[DFT-PBEsol] P solute at the Σ13 (320)/[001] symmetrical tilt grain boundary of fcc Cu, one solute atom per 0.69 nm² (remark: only its sign in r2SCAN was checked against measurements): Rice-Wang change in cleavage work per impurity atom (negative when embrittling), impurity at its minimum-energy site on either cleaved surface = -0.64 eV